[transition-state theory on rev-vdW-DF2//r2SCAN+rVV10] amorphous Al2O3 with 7.2 OH per nm², MoO2Cl2 adsorbed on a full inhibitor layer of phenol (bound by phenol + OH* → C6H5O* + H2O; 3.6 per nm²), 1.11 nm² cell, gas at 10 Pa (remark: not checked against measurements; one patch of a glass that a learned potential made; the slab has a lower form; with estimated vibrations): log₁₀ of the equilibrium fractional surface coverage of the undissociated molecule at 400 °C, reactions excluded = -10.1
[transition-state theory on ωB97M-V//r2SCAN+rVV10] amorphous SiO2 with 4.1 OH per nm², tricarbonyl(trimethylenemethane)ruthenium adsorbed on a full inhibitor layer of (dimethylamino)trimethylsilane (bound by SiMe3(NMe2) + H* → SiC3H9* + C2H7N; 2.8 per nm²), 1.45 nm² cell, gas at 10 Pa (remark: not checked against measurements; one patch of a glass that a learned potential made; the slab has a lower form; with estimated vibrations): log₁₀ of the equilibrium fractional surface coverage of the undissociated molecule at 250 °C, reactions excluded = -8.8
[transition-state theory on rev-vdW-DF2//r2SCAN+rVV10] bare W(110) surface, (ethylcyclopentadienyl)(pyrrolyl)ruthenium adsorbed, 10 Pa gas pressure, 1.13 nm² cell (remark: this method missed its lab check on desorption; crowded by its periodic images; the adsorbed molecule has a nearly broken bond): log₁₀ of the equilibrium fractional surface coverage of the undissociated molecule at 250 °C, reactions excluded = 0.0
[transition-state theory on r2SCAN+rVV10] β-Si3N4(0001) with 6.0 OH and 6.0 NH per nm², tricarbonyl(trimethylenemethane)ruthenium adsorbed, 1.50 nm² cell, gas at 10 Pa (remark: not checked against measurements; the slab has a lower form): log₁₀ of the equilibrium fractional surface coverage of the undissociated molecule at 250 °C, reactions excluded = -7.8
[transition-state theory on optB88-vdW//r2SCAN+rVV10] bare Ru(0001) surface, H2O adsorbed on a full inhibitor layer of acetylacetone (enol) (bound by Hacac → C5H7O2* + ½ H2; 2.5 per nm²), 10 Pa gas pressure, 1.57 nm² cell (remark: r2SCAN+rVV10 missed its lab check on layers' densities and losses): log₁₀ of the equilibrium fractional surface coverage of the undissociated molecule at 250 °C, reactions excluded = -8.6
[transition-state theory on r2SCAN+rVV10] bare Cu(111) surface, tetrakis(dimethylamido)hafnium adsorbed on a full inhibitor layer of methanesulfonic acid (bound by MeSO3H → CH3SO3* + ½ H2; 5.4 per nm²), 10 Pa gas pressure, 1.48 nm² cell (remark: not checked against measurements; the reference layer relaxed to a lower form; with estimated vibrations): log₁₀ of the equilibrium fractional surface coverage of the undissociated molecule at 250 °C, reactions excluded = -9.9
[transition-state theory on r2SCAN+rVV10] amorphous HfO2 with 6.7 OH per nm², HfCl4 adsorbed on a full inhibitor layer of butylphosphonic acid (bound by BuPO3H2 + OH* → PC4H10O3* + H2O; 3.3 per nm²), less one molecule per cell,, 1.19 nm² cell, gas at 10 Pa (remark: not checked against measurements; one patch of a glass that a learned potential made; with estimated vibrations): log₁₀ of the equilibrium fractional surface coverage of the undissociated molecule at 250 °C, reactions excluded = 0.0
[transition-state theory on rev-vdW-DF2//r2SCAN+rVV10] clean TiN(100), MoF6 adsorbed on a full inhibitor layer of 3-hexyne (bound by hexyne → C6H9* + ½ H2; 2.8 per nm²), less one molecule per cell,, 10 Pa gas pressure, 1.78 nm² cell (remark: not checked against measurements; its electronic state is in doubt; with estimated vibrations): log₁₀ of the equilibrium fractional surface coverage of the undissociated molecule at 400 °C, reactions excluded = 0.0